Task: estimate the r2SCAN result for TiTc3O12 (titanium technetium oxide) (R3).
Answer: volume per atom 12.4 Å3/atom